DFT results

At the r2SCAN meta-GGA level, an O atom (bonded to 3 In and 1 Ga; 3.40 Å from the defect) at interstitial H (charge +1; as a hydroxyl; nearest metals In at 2.5 Å, In at 2.7 Å, In at 2.9 Å, In at 3.2 Å and In at 3.3 Å) in amorphous In-Ga-O with In:Ga = 3:1 (remark: not checked against measurements; a learned potential made the glass; without the cell's charged background, about 0.2 eV higher per unit of positive charge; with the core hole its sign may differ) shows an initial-state O 1s core-level shift (CLS) from the mean O binding energy in the defect-free film of 0.68 eV and a change in the atom's initial-state O 1s binding energy on introducing the defect of 0.08 eV. At the r2SCAN meta-GGA level, an O atom (bonded to 3 In and 1 Zn; 2.82 Å from the defect) at an O vacancy holding two H (charge 0; as two H on metals; the missing O was bonded to 4 Zn; nearest metals Zn at 1.9 Å, Zn at 1.9 Å, Zn at 1.9 Å, Zn at 2.2 Å and Ga at 3.5 Å) in amorphous In-Ga-Zn oxide (In:Ga:Zn = 5:1:6) (remark: not checked against measurements; a learned potential made the glass; with the core hole its sign may differ) shows an initial-state O 1s core-level shift (CLS) from the mean O binding energy in the defect-free film of -0.10 eV and a change in the atom's initial-state O 1s binding energy on introducing the defect of -0.29 eV. At the r2SCAN meta-GGA level, an O atom (bonded to 2 Ga and 1 Zn; 3.12 Å from the defect) at an O vacancy with one H 2.2 Å away (charge -1; as H on metal; the missing O was bonded to 1 Ga and 2 Zn; the metals nearest to the vacant site are Zn at 1.6 Å, Ga at 1.7 Å, Zn at 1.7 Å, Zn at 2.7 Å and Zn at 3.3 Å) in non-crystalline InGaZnO<sub>4</sub> (remark: not checked against measurements; a learned potential made the glass; it may ionize in a larger cell; metals trap two of the electrons, and in HSE06 such forms are almost never as stable as charge +1; without the cell's charged background, about 0.2 eV higher per unit of positive charge; with the core hole its sign may differ) shows an initial-state O 1s core-level shift (CLS) from the mean O binding energy in the defect-free film of -0.05 eV and a change in the atom's initial-state O 1s binding energy on introducing the defect of 0.06 eV. According to r2SCAN meta-GGA, an O atom (bonded to 4 Zn; 3.49 Å from the defect) at an O vacancy with one H 2.5 Å away (charge -1; as H on metal; the missing O was bonded to 1 Ga and 2 Zn; the metals nearest to the vacant site are Zn at 1.3 Å, Ga at 1.7 Å, Ga at 2.8 Å, Zn at 2.9 Å and Zn at 3.4 Å) in amorphous In-Ga-Zn-O (In:Ga:Zn = 1:3:6) (remark: not checked against measurements; a learned potential made the glass; metals trap two of the electrons, and in HSE06 such forms are almost never as stable as charge +1; without the cell's charged background, about 0.2 eV higher per unit of positive charge; with the core hole its sign may differ) has an initial-state O 1s core-level shift (CLS) from the mean O binding energy in the defect-free film of 0.19 eV and a change in the atom's initial-state O 1s binding energy on introducing the defect of 0.00 eV. According to r2SCAN meta-GGA, an O atom (bonded to 2 In and 1 Ga; 3.08 Å from the defect) at an O vacancy holding one H (charge -1; as H on metal; the missing O was bonded to 4 In; nearest metals In at 1.9 Å, In at 2.1 Å, In at 2.4 Å, In at 2.9 Å and Ga at 3.5 Å) in amorphous In-Ga-Zn-O (In:Ga:Zn = 3:2:1) (remark: not checked against measurements; a learned potential made the glass; it may ionize in a larger cell; metals trap two of the electrons, and in HSE06 such forms are almost never as stable as charge +1; without the cell's charged background, about 0.2 eV higher per unit of positive charge; with the core hole its sign may differ) has an initial-state O 1s core-level shift (CLS) from the mean O binding energy in the defect-free film of -0.57 eV and a change in the atom's initial-state O 1s binding energy on introducing the defect of -0.03 eV. According to r2SCAN meta-GGA, an O atom (bonded to 1 In and 3 Zn; 3.62 Å from the defect) at an O vacancy with one H 2.7 Å away (charge -1; as H on metal; the missing O was bonded to 4 Zn; the metals nearest to the vacant site are Zn at 1.6 Å, Zn at 1.7 Å, Zn at 1.7 Å, Zn at 2.8 Å and Zn at 3.1 Å) in amorphous In-Zn-O with In:Zn = 1:5 (remark: not checked against measurements; a learned potential made the glass; metals trap two of the electrons, and in HSE06 such forms are almost never as stable as charge +1; without the cell's charged background, about 0.2 eV higher per unit of positive charge; with the core hole its sign may differ) has an initial-state O 1s core-level shift (CLS) from the mean O binding energy in the defect-free film of -0.07 eV and a change in the atom's initial-state O 1s binding energy on introducing the defect of 0.04 eV. According to r2SCAN meta-GGA, an O atom (bonded to 4 Zn; 2.66 Å from the defect) at an O vacancy holding one H (charge -1; as H on metal; the missing O was bonded to 1 In and 2 Zn; nearest metals Zn at 1.7 Å, In at 1.9 Å, Zn at 2.0 Å, Zn at 3.1 Å and Zn at 3.4 Å) in amorphous In-Zn oxide (In:Zn = 1:1) (remark: not checked against measurements; a learned potential made the glass; it may ionize in a larger cell; metals trap two of the electrons, and in HSE06 such forms are almost never as stable as charge +1; without the cell's charged background, about 0.2 eV higher per unit of positive charge; with the core hole its sign may differ) has an initial-state O 1s core-level shift (CLS) from the mean O binding energy in the defect-free film of -0.10 eV and a change in the atom's initial-state O 1s binding energy on introducing the defect of -0.09 eV. According to r2SCAN meta-GGA, an O atom (of a hydroxyl; neighbours Zn at 2.02 Å (which has 4 O), Zn at 2.11 Å (5 O), Ga at 2.23 Å (4 O); H at 0.967 Å; 0.97 Å from the defect) at interstitial H (charge -1; as a hydroxyl; nearest metals Ga at 2.5 Å, Zn at 2.5 Å, Zn at 2.5 Å, Ga at 3.0 Å and Ga at 3.0 Å) in amorphous Ga-Zn-O with Ga:Zn = 2:1 (remark: not checked against measurements; a learned potential made the glass; metals trap two of the electrons; includes a lasting rearrangement of the glass; without the cell's charged background, about 0.2 eV higher per unit of positive charge; with the core hole its sign may differ) has an initial-state O 1s core-level shift (CLS) from the mean O binding energy in the defect-free film of -0.06 eV and a change in the atom's initial-state O 1s binding energy on introducing the defect of -0.03 eV. At the r2SCAN meta-GGA level, an O atom (bonded to 1 In and 2 Ga; 2.81 Å from the defect) at interstitial H (charge -1; as a hydroxyl; nearest metals In at 2.5 Å, In at 2.5 Å, Ga at 2.5 Å, Ga at 2.6 Å and In at 2.6 Å) in amorphous In-Ga-O with In:Ga = 1:2 (remark: not checked against measurements; a learned potential made the glass; metals trap two of the electrons, and in HSE06 such forms are almost never as stable as charge +1; without the cell's charged background, about 0.2 eV higher per unit of positive charge; with the core hole its sign may differ) shows an initial-state O 1s core-level shift (CLS) from the mean O binding energy in the defect-free film of -0.04 eV and a change in the atom's initial-state O 1s binding energy on introducing the defect of -0.10 eV. According to r2SCAN meta-GGA, an O atom (bonded to 2 In and 2 Zn; 2.94 Å from the defect) at an O vacancy with one H 4.1 Å away (charge -1; as H on metal; the missing O was bonded to 3 In and 1 Ga; the metals nearest to the vacant site are In at 1.6 Å, In at 1.7 Å, In at 2.5 Å, In at 3.3 Å and In at 3.4 Å) in amorphous In-Ga-Zn-O (In:Ga:Zn = 4:1:1) (remark: not checked against measurements; a learned potential made the glass; it may ionize in a larger cell; metals trap two of the electrons, and in HSE06 such forms are almost never as stable as charge +1; without the cell's charged background, about 0.2 eV higher per unit of positive charge; with the core hole its sign may differ) has an initial-state O 1s core-level shift (CLS) from the mean O binding energy in the defect-free film of -0.23 eV and a change in the atom's initial-state O 1s binding energy on introducing the defect of -0.20 eV. According to r2SCAN meta-GGA, an O atom (bonded to 3 Ga; 2.76 Å from the defect) (the lower in shift of 2 such) at an O vacancy holding one H (charge +1; as H on metal; the missing O was bonded to 3 Ga; nearest metals Ga at 1.9 Å, Ga at 2.2 Å, Ga at 2.6 Å, Ga at 2.7 Å and Ga at 2.9 Å) in non-crystalline Ga<sub>2</sub>O<sub>3</sub> (remark: not checked against measurements; a learned potential made the glass; without the cell's charged background, about 0.2 eV higher per unit of positive charge; with the core hole its sign may differ) has an initial-state O 1s core-level shift (CLS) from the mean O binding energy in the defect-free film of 0.43 eV and a change in the atom's initial-state O 1s binding energy on introducing the defect of 0.15 eV. At the r2SCAN meta-GGA level, an O atom (bonded to 4 Ga; to 3 Ga without the defect; 2.56 Å from the defect) at interstitial H (charge -1; as H on metal; nearest metals Zn at 1.7 Å, Ga at 1.7 Å, Zn at 2.8 Å, Ga at 3.1 Å and Ga at 3.1 Å) in amorphous Ga-Zn-O with Ga:Zn = 5:1 (remark: not checked against measurements; a learned potential made the glass; usually not the lowest form at this charge; without the cell's charged background, about 0.2 eV higher per unit of positive charge; with the core hole its sign may differ) shows an initial-state O 1s core-level shift (CLS) from the mean O binding energy in the defect-free film of -0.28 eV and a change in the atom's initial-state O 1s binding energy on introducing the defect of -0.21 eV. According to r2SCAN meta-GGA, an O atom (bonded to 2 In and 1 Ga; 3.79 Å from the defect) at interstitial H (charge -1; as a hydroxyl; nearest metals Ga at 2.4 Å, Ga at 2.6 Å, Ga at 2.6 Å, In at 2.7 Å and In at 3.4 Å) in amorphous In-Ga-O with In:Ga = 1:1 (remark: not checked against measurements; a learned potential made the glass; metals trap two of the electrons, and in HSE06 such forms are almost never as stable as charge +1; without the cell's charged background, about 0.2 eV higher per unit of positive charge; with the core hole its sign may differ) has an initial-state O 1s core-level shift (CLS) from the mean O binding energy in the defect-free film of -0.04 eV and a change in the atom's initial-state O 1s binding energy on introducing the defect of 0.11 eV. According to r2SCAN meta-GGA, an O atom (bonded to 1 In and 3 Zn; 2.61 Å from the defect) at interstitial H (charge -1; as H on metal; nearest metals In at 1.8 Å, Zn at 2.4 Å, Zn at 2.5 Å, In at 2.8 Å and Zn at 3.0 Å) in amorphous In-Ga-Zn-O (In:Ga:Zn = 2:1:3) (remark: not checked against measurements; a learned potential made the glass; usually not the lowest form at this charge; without the cell's charged background, about 0.2 eV higher per unit of positive charge; with the core hole its sign may differ) has an initial-state O 1s core-level shift (CLS) from the mean O binding energy in the defect-free film of 0.00 eV and a change in the atom's initial-state O 1s binding energy on introducing the defect of -0.35 eV. At the r2SCAN meta-GGA level, an O atom (bonded to 1 In, 1 Ga and 2 Zn; 3.34 Å from the defect) at an O vacancy with one H 4.8 Å away (charge -1; as H on metal; the missing O was bonded to 1 In and 2 Zn; the metals nearest to the vacant site are In at 1.4 Å, Zn at 2.0 Å, Zn at 2.5 Å, Zn at 3.1 Å and Zn at 3.3 Å) in amorphous In-Ga-Zn-O (In:Ga:Zn = 1:1:2) (remark: not checked against measurements; a learned potential made the glass; metals trap two of the electrons, and in HSE06 such forms are almost never as stable as charge +1; without the cell's charged background, about 0.2 eV higher per unit of positive charge; with the core hole its sign may differ) shows an initial-state O 1s core-level shift (CLS) from the mean O binding energy in the defect-free film of 0.04 eV and a change in the atom's initial-state O 1s binding energy on introducing the defect of -0.19 eV. According to r2SCAN meta-GGA, an O atom (bonded to 1 In and 2 Ga; 2.44 Å from the defect) at an O vacancy with one H 3.0 Å away (charge -1; as H on metal; the missing O was bonded to 3 Ga; the metals nearest to the vacant site are Ga at 1.4 Å, Ga at 1.7 Å, Ga at 2.2 Å, Ga at 3.5 Å and Ga at 3.5 Å) in amorphous In-Ga-O with In:Ga = 1:5 (remark: not checked against measurements; a learned potential made the glass; metals trap two of the electrons, and in HSE06 such forms are almost never as stable as charge +1; includes a lasting rearrangement of the glass; without the cell's charged background, about 0.2 eV higher per unit of positive charge; with the core hole its sign may differ) has an initial-state O 1s core-level shift (CLS) from the mean O binding energy in the defect-free film of 0.01 eV and a change in the atom's initial-state O 1s binding energy on introducing the defect of -0.01 eV. According to r2SCAN meta-GGA, an O atom (bonded to 1 In and 2 Zn; to 2 In and 2 Zn without the defect; 2.26 Å from the defect) at interstitial H (charge -1; as a hydroxyl; nearest metals Zn at 2.3 Å, In at 2.5 Å, In at 2.7 Å, In at 2.8 Å and In at 2.9 Å) in amorphous In-Zn oxide (In:Zn = 2:1) (remark: not checked against measurements; a learned potential made the glass; it may ionize in a larger cell; metals trap two of the electrons, and in HSE06 such forms are almost never as stable as charge +1; without the cell's charged background, about 0.2 eV higher per unit of positive charge; with the core hole its sign may differ) has an initial-state O 1s core-level shift (CLS) from the mean O binding energy in the defect-free film of -0.39 eV and a change in the atom's initial-state O 1s binding energy on introducing the defect of -0.53 eV. According to r2SCAN meta-GGA, an O atom (bonded to 4 In; 2.61 Å from the defect) at interstitial H (charge +1; as a hydroxyl; nearest metals Zn at 2.2 Å, Zn at 2.5 Å, In at 2.6 Å, In at 2.6 Å and In at 2.8 Å) in amorphous In-Zn-O with In:Zn = 1:2 (remark: not checked against measurements; a learned potential made the glass; without the cell's charged background, about 0.2 eV higher per unit of positive charge; with the core hole its sign may differ) has an initial-state O 1s core-level shift (CLS) from the mean O binding energy in the defect-free film of 0.08 eV and a change in the atom's initial-state O 1s binding energy on introducing the defect of 0.14 eV. According to PBEsol on HSE06 geometries, the model's only O atom bonded to two Hf, one Ga and one In in the amorphous HfO2 in a stack of amorphous InGaZnO<sub>4</sub> with an amorphous HfO<sub>2</sub> overlayer (remark: atoms' shifts narrowly missed their lab check; one small model of the interface) has an initial-state O 1s BE shift vs. the mean BE inside a-HfO<sub>2</sub> of 0.46 eV. According to r2SCAN meta-GGA, an O atom (bonded to 4 Zn; 3.25 Å from the defect) at interstitial H (charge +1; as a hydroxyl; nearest metals Ga at 2.4 Å, Zn at 2.5 Å, Zn at 2.6 Å, Zn at 2.8 Å and Ga at 2.9 Å) in amorphous Ga-Zn oxide (Ga:Zn = 1:2) (remark: not checked against measurements; a learned potential made the glass; includes a lasting rearrangement of the glass; without the cell's charged background, about 0.2 eV higher per unit of positive charge; with the core hole its sign may differ) has an initial-state O 1s core-level shift (CLS) from the mean O binding energy in the defect-free film of 0.01 eV and a change in the atom's initial-state O 1s binding energy on introducing the defect of -0.04 eV. At the r2SCAN meta-GGA level, an O atom (bonded to 2 In and 1 Ga; 2.62 Å from the defect) at an O vacancy holding two H (charge 0; as two H on metals; the missing O was bonded to 4 In; nearest metals In at 2.1 Å, In at 2.2 Å, In at 2.5 Å, In at 2.5 Å and Ga at 3.6 Å) in amorphous In-Ga-Zn-O (In:Ga:Zn = 3:1:2) (remark: not checked against measurements; a learned potential made the glass; with the core hole its sign may differ) shows an initial-state O 1s core-level shift (CLS) from the mean O binding energy in the defect-free film of 0.47 eV and a change in the atom's initial-state O 1s binding energy on introducing the defect of 0.42 eV. At the r2SCAN meta-GGA level, an O atom (bonded to 4 In; 2.82 Å from the defect) at an O vacancy holding one H (charge -1; as H on metal; the missing O was bonded to 3 In; nearest metals In at 1.8 Å, In at 2.1 Å, In at 2.4 Å, In at 3.4 Å and In at 3.6 Å) in amorphous In-Zn oxide (In:Zn = 5:1) (remark: not checked against measurements; a learned potential made the glass; it may ionize in a larger cell; metals trap two of the electrons, and in HSE06 such forms are almost never as stable as charge +1; without the cell's charged background, about 0.2 eV higher per unit of positive charge; with the core hole its sign may differ) shows an initial-state O 1s core-level shift (CLS) from the mean O binding energy in the defect-free film of 0.65 eV and a change in the atom's initial-state O 1s binding energy on introducing the defect of 0.17 eV. At the r2SCAN meta-GGA level, an O atom (neighbours Ga at 1.82 Å (which has 4 O), Zn at 1.97 Å (4 O), In at 2.11 Å (5 O)) in amorphous In-Ga-Zn-O (In:Ga:Zn = 3:1:1) (defect-free, melt-quenched sample 7) (remark: not checked against measurements; a learned potential made the glass) shows an initial-state O 1s core-level shift (CLS) from the mean O binding energy in the defect-free film of 0.01 eV. At the r2SCAN meta-GGA level, an O atom (bonded to 2 In and 2 Zn; 2.65 Å from the defect) at an O vacancy with one H 3.6 Å away (charge -1; as H on metal; the missing O was bonded to 2 In and 2 Zn; the metals nearest to the vacant site are In at 1.8 Å, In at 2.1 Å, Zn at 2.3 Å, Zn at 2.4 Å and In at 3.5 Å) in amorphous In-Ga-Zn-O (In:Ga:Zn = 1:1:4) (remark: not checked against measurements; a learned potential made the glass; it may ionize in a larger cell; metals trap two of the electrons, and in HSE06 such forms are almost never as stable as charge +1; without the cell's charged background, about 0.2 eV higher per unit of positive charge; with the core hole its sign may differ) shows an initial-state O 1s core-level shift (CLS) from the mean O binding energy in the defect-free film of -0.42 eV and a change in the atom's initial-state O 1s binding energy on introducing the defect of -0.41 eV. According to r2SCAN meta-GGA, an O atom (bonded to 4 Zn; 3.04 Å from the defect) at interstitial H (charge -1; as H on metal; nearest metals Zn at 1.7 Å, Zn at 1.7 Å, Zn at 2.2 Å, Zn at 2.8 Å and Zn at 3.4 Å) in amorphous Ga-Zn-O with Ga:Zn = 1:5 (remark: not checked against measurements; a learned potential made the glass; usually not the lowest form at this charge; without the cell's charged background, about 0.2 eV higher per unit of positive charge; with the core hole its sign may differ) has an initial-state O 1s core-level shift (CLS) from the mean O binding energy in the defect-free film of -0.44 eV and a change in the atom's initial-state O 1s binding energy on introducing the defect of 0.13 eV. According to r2SCAN meta-GGA, an O atom (of a hydroxyl; neighbours Ga at 1.88 Å (which has 5 O), Zn at 2.10 Å (5 O); H at 0.971 Å; 0.97 Å from the defect) at an O vacancy holding two H (charge +2; as one H on metal and a hydroxyl; the missing O was bonded to 1 Ga and 3 Zn; nearest metals Zn at 1.8 Å, Zn at 1.9 Å, Ga at 2.2 Å, Zn at 2.9 Å and Ga at 3.3 Å) in amorphous In-Ga-Zn-O (In:Ga:Zn = 1:3:2) (remark: not checked against measurements; a learned potential made the glass; without the cell's charged background, about 0.2 eV higher per unit of positive charge; with the core hole its sign may differ) has an initial-state O 1s core-level shift (CLS) from the mean O binding energy in the defect-free film of 0.10 eV and a change in the atom's initial-state O 1s binding energy on introducing the defect of 0.70 eV. According to r2SCAN meta-GGA, an O atom (bonded to 3 In; 3.37 Å from the defect) at an O vacancy holding one H (charge +1; as H on metal; the missing O was bonded to 4 In; nearest metals In at 2.0 Å, In at 2.4 Å, In at 2.5 Å, In at 2.6 Å and In at 3.4 Å) in non-crystalline In<sub>2</sub>O<sub>3</sub> (remark: not checked against measurements; a learned potential made the glass; without the cell's charged background, about 0.2 eV higher per unit of positive charge; with the core hole its sign may differ) has an initial-state O 1s core-level shift (CLS) from the mean O binding energy in the defect-free film of -0.11 eV and a change in the atom's initial-state O 1s binding energy on introducing the defect of 0.01 eV. According to r2SCAN meta-GGA, an O atom (bonded to 2 In and 2 Ga; 2.84 Å from the defect) at an O vacancy holding two H (charge 0; as two H on metals; the missing O was bonded to 2 In and 1 Zn; nearest metals Zn at 2.0 Å, In at 2.1 Å, Zn at 2.9 Å, In at 3.1 Å and Zn at 3.4 Å) in amorphous In-Ga-Zn-O (In:Ga:Zn = 2:1:2) (remark: not checked against measurements; a learned potential made the glass; includes a lasting rearrangement of the glass; with the core hole its sign may differ) has an initial-state O 1s core-level shift (CLS) from the mean O binding energy in the defect-free film of 0.64 eV and a change in the atom's initial-state O 1s binding energy on introducing the defect of -0.15 eV. At the r2SCAN meta-GGA level, an O atom (bonded to 1 In and 3 Zn; 3.11 Å from the defect) at an O vacancy holding one H (charge +1; as H on metal; the missing O was bonded to 4 Zn; nearest metals Zn at 1.9 Å, Zn at 2.0 Å, Zn at 2.1 Å, Zn at 2.7 Å and Zn at 3.4 Å) in amorphous In-Zn-O with In:Zn = 1:3 (remark: not checked against measurements; a learned potential made the glass; without the cell's charged background, about 0.2 eV higher per unit of positive charge; with the core hole its sign may differ) shows an initial-state O 1s core-level shift (CLS) from the mean O binding energy in the defect-free film of 0.31 eV and a change in the atom's initial-state O 1s binding energy on introducing the defect of 0.15 eV. According to r2SCAN meta-GGA, an O atom (bonded to 4 In; 3.87 Å from the defect) at interstitial H (charge +1; as a hydroxyl; nearest metals In at 2.5 Å, In at 2.6 Å, In at 2.8 Å, Ga at 2.8 Å and In at 3.1 Å) in amorphous In-Ga-O with In:Ga = 2:1 (remark: not checked against measurements; a learned potential made the glass; without the cell's charged background, about 0.2 eV higher per unit of positive charge; with the core hole its sign may differ) has an initial-state O 1s core-level shift (CLS) from the mean O binding energy in the defect-free film of 0.07 eV and a change in the atom's initial-state O 1s binding energy on introducing the defect of 0.13 eV. According to r2SCAN meta-GGA, an O atom (of a hydroxyl; neighbours Zn at 2.09 Å (which has 5 O), In at 2.20 Å (6 O), In at 2.29 Å (5 O); H at 0.969 Å; 0.97 Å from the defect) at interstitial H (charge -1; as a hydroxyl; nearest metals Zn at 2.5 Å, In at 2.6 Å, In at 2.8 Å, In at 2.9 Å and In at 3.3 Å) in amorphous In-Ga-Zn-O (In:Ga:Zn = 10:1:1) (remark: not checked against measurements; a learned potential made the glass; it may ionize in a larger cell; metals trap two of the electrons, and in HSE06 such forms are almost never as stable as charge +1; without the cell's charged background, about 0.2 eV higher per unit of positive charge; with the core hole its sign may differ) has an initial-state O 1s core-level shift (CLS) from the mean O binding energy in the defect-free film of 0.72 eV and a change in the atom's initial-state O 1s binding energy on introducing the defect of 1.49 eV. At the r2SCAN meta-GGA level, an O atom (bonded to 3 Ga; 3.58 Å from the defect) at interstitial H (charge +1; as a hydroxyl; nearest metals Ga at 2.3 Å, In at 2.6 Å, In at 2.7 Å, In at 2.9 Å and In at 2.9 Å) in amorphous In-Ga-Zn oxide (In:Ga:Zn = 2:3:1) (remark: not checked against measurements; a learned potential made the glass; without the cell's charged background, about 0.2 eV higher per unit of positive charge; with the core hole its sign may differ) shows an initial-state O 1s core-level shift (CLS) from the mean O binding energy in the defect-free film of 0.35 eV and a change in the atom's initial-state O 1s binding energy on introducing the defect of 0.12 eV.